r2SCAN + SOC predicts that beta-BaZn2As2 (remark: The undoped crystal's own electrons and holes change the coefficient by 10 μV/K or more up to 10¹⁹ per cm³ at 300 K, up to 10²⁰ at 600 K and up to 10²⁰ at 900 K, and the second set's often at heavier doping and lower temperature too. Those values, of which some even have their sign reversed, hang on the overlap, and on giving electrons and holes the same relaxation time. r2SCAN can close a real gap. HSE06 gives these bands a gap of 0.27 eV) has a number density of carriers of each sign without doping at 300 K of 5.2e+18 cm^-3, a number density of carriers of each sign without doping at 600 K of 1.5e+19 cm^-3 and a number density of carriers of each sign without doping at 900 K of 3.1e+19 cm^-3.
r2SCAN + SOC gives ZrTi2Ni4Sb4 [No. 121] (remark: The undoped crystal's own electrons and holes change the coefficient by 10 μV/K or more up to 10¹⁸ per cm³ at 600 K and up to 10¹⁹ at 900 K, and the second set's often at heavier doping and lower temperature too. Those values, of which some even have their sign reversed, hang on the gap, and on giving electrons and holes the same relaxation time. HSE06 gives these bands a gap of 0.92 eV) a number density of carriers of each sign without doping at 600 K of 2e+17 cm^-3 and a number density of carriers of each sign without doping at 900 K of 5.4e+18 cm^-3.
HSE06 + SOC gives HfZr3S8 [R-3m] a number density of carriers of each sign without doping at 900 K of 1e+16 cm^-3.
r2SCAN + SOC predicts that MgAl2Se4 [No. 166] has a number density of carriers of each sign without doping at 900 K of 2e+15 cm^-3.
r2SCAN + SOC gives Cu2SnTe3 [No. 44] (remark: The undoped crystal's own electrons and holes change the coefficient by 10 μV/K or more up to 10²⁰ per cm³ at 300 K, up to 10²⁰ at 600 K and up to 10²¹ at 900 K, and the second set's often at heavier doping and lower temperature too. Those values, of which some even have their sign reversed, hang on the overlap, and on giving electrons and holes the same relaxation time. r2SCAN can close a real gap. HSE06 gives these bands no gap) a number density of carriers of each sign without doping at 300 K of 1.1e+20 cm^-3, a number density of carriers of each sign without doping at 600 K of 1.4e+20 cm^-3 and a number density of carriers of each sign without doping at 900 K of 1.9e+20 cm^-3.
HSE06 + SOC predicts that Hf2FePdSb2 [No. 122] has a number density of carriers of each sign without doping at 600 K of 1.7e+15 cm^-3 and a number density of carriers of each sign without doping at 900 K of 1.9e+17 cm^-3.
HSE06 + SOC predicts that inverse perovskite Ba3SiO has a number density of carriers of each sign without doping at 300 K of 1.5e+14 cm^-3, a number density of carriers of each sign without doping at 600 K of 1.8e+17 cm^-3 and a number density of carriers of each sign without doping at 900 K of 2.8e+18 cm^-3.
r2SCAN + SOC gives WMo3Se4S4 [No. 156] (remark: The undoped crystal's own electrons and holes change the coefficient by 10 μV/K or more up to 10¹⁸ per cm³ at 600 K and up to 10¹⁹ at 900 K, and the second set's often at heavier doping and lower temperature too. Those values hang on the gap, and on giving electrons and holes the same relaxation time. r2SCAN usually makes a gap too narrow. HSE06 gives these bands a gap of 0.90 eV) a number density of carriers of each sign without doping at 300 K of 2.5e+14 cm^-3, a number density of carriers of each sign without doping at 600 K of 2e+17 cm^-3 and a number density of carriers of each sign without doping at 900 K of 2.6e+18 cm^-3.
r2SCAN + SOC gives HfZrS6 [No. 6] a number density of carriers of each sign without doping at 900 K of 4e+16 cm^-3.
HSE06 + SOC gives BaMgGe [No. 129] a number density of carriers of each sign without doping at 300 K of 1.3e+20 cm^-3, a number density of carriers of each sign without doping at 600 K of 1.5e+20 cm^-3 and a number density of carriers of each sign without doping at 900 K of 1.7e+20 cm^-3.
HSE predicts that rock salt thulium monobismuthide has a number density of carriers of each sign without doping at 300 K of 4.1e+20 cm^-3, a number density of carriers of each sign without doping at 600 K of 4.2e+20 cm^-3 and a number density of carriers of each sign without doping at 900 K of 4.5e+20 cm^-3.
HSE06 + SOC gives ZnGaAlTe4 [I-4] a number density of carriers of each sign without doping at 900 K of 1.5e+15 cm^-3.